Simulation summary

We ran DD-PBE0 on HSE06 geometries on an Al–F defect pair (Al_Si–F_O) in alpha-quartz SiO2 (charge +1, spin 1/2, about C1 symmetry, nucleus: Si with 4 O at 1.60 to 1.63 Å, 3.65 Å from the atom with the most spin) (remark: HSE06, which gave the structure, may spread the hole too far; the isotropic part lacks core polarization) and found that its A_iso(²⁹Si) is 12.5 MHz and its axial component b of the ²⁹Si hyperfine tensor (A∥ = a + 2b) is -0.39 MHz.

We ran HSE on a Sn–vacancy defect pair (Sn_Ga–V_N) in α-GaN (N↑ − N↓ equivalent to 1 μB at q = +1 and 0 μB at q = 0) (remark: such values missed their lab check) and found that its PL band width W(0 K) for hole capture by the 0 state is 0.38 eV.